compound & space group & system & method & remark & surface energy [J/m²] \\
\hline
rhombohedral Sb(112̄0) surface & - & 13.1 Å thick & DFT-PBE & - & 0.40 \\
monoclinic SnGe₂Te₃(010) surface & Cm & 6.4 Å thick & DFT-PBEsol & - & 0.43 \\
CoCuGaAs & Pmn21 & (010) surface, 5.8 Å film & DFT-PBEsol & doubtful: it includes the strain energy of another functional's geometry & 1.74 \\
hexagonal Mn₃Ir(0001) surface & P6₃/mmc & 4.0 Å thick & CHGNet 0.3.0 (machine-learned potential) & - & 1.44 \\
tetragonal SrTiO3 & I4/mcm & (100) surface, 11.0 Å film & SevenNet-l3i5 (machine-learned potential) & - & 0.90 \\
monoclinic CSi₂(010) surface & C2/m & 8.1 Å thick & non-SCC DFTB (tight binding) & - & 1.60 \\
rhombohedral PdAu(112̄0) surface & R3̄m & 5.6 Å thick & EAM (force field) & - & 1.42 \\
orthorhombic CoNiB(010) surface & Ima2 & 4.9 Å thick & PET-OMat-S (machine-learned potential) & - & 2.81 \\
rhombohedral MgZrN₂(112̄0) surface & R3̄m & 8.0 Å thick & r²SCAN+rVV10 & doubtful: it includes the strain energy of another functional's geometry & 3.00 \\
orthorhombic Ta₂O₅(010) surface & Cmmm & 19.7 Å thick & DFT-r2SCAN & doubtful: it includes the strain energy of another functional's geometry & 0.84 \\
orthorhombic Zr₂Ti₂VN₅(010) surface & Imm2 & 4.4 Å thick & DFT-r2SCAN & doubtful: it includes the strain energy of another functional's geometry & 1.40 \\
rock-salt CaTe & Fm-3m & (110) surface, 20.0 Å film & PET-MAD-S 1.6 (machine-learned potential) & - & 0.70 \\
trigonal Pb₃SSeTe(112̄0) surface & P3m1 & 8.6 Å thick & DFT-PBEsol & doubtful: it includes the strain energy of another functional's geometry & 0.37 \\
Ni2Cu3 & R-3m & (10-11) surface, 6.4 Å film & PET-OMat-S (machine-learned potential) & - & 2.02 \\
tetragonal Ca₂CuO₂Cl₂(100) surface & I4/mmm & 7.7 Å thick & PET-OMat-S (machine-learned potential) & - & 0.64 \\
monoclinic ordered Ga₀.₅Al₀.₅(100) surface & C2/m & 18.9 Å thick & PET-OMAD-S (machine-learned potential) & - & 0.68 \\
orthorhombic TiNiGe₂(100) surface & Pmn2₁ & 5.8 Å thick & SevenNet-0 (machine-learned potential) & - & 1.08 \\
HfO2 & Pbca & (001) surface, 15.3 Å film & DFT (LDA) & doubtful: it includes the strain energy of another functional's geometry & 1.93 \\
alpha′-CoFe(110) surface & - & 7.9 Å thick & EAM (force field) & - & 1.75 \\
TiRu2Cu & P4/mmm & (110) surface, 4.3 Å film & SevenNet-l3i5 (machine-learned potential) & - & 1.99 \\
rhombohedral ordered Ga₀.₅Al₀.₅N(112̄0) surface & R3̄m & 7.3 Å thick & PET-OMAD-S (machine-learned potential) & - & 2.57 \\
tetragonal BaMoS₄(001) surface & I4₁/a & 4.1 Å thick & DFT-r2SCAN & - & 0.20 \\
rhombohedral Cs₂O(112̄0) surface & R3̄m & 12.8 Å thick & DFT-PBE & - & 0.14 \\
orthorhombic MnFe₂Co₂(001) surface & Immm & 12.3 Å thick & DFT-PBEsol & doubtful & 3.02 \\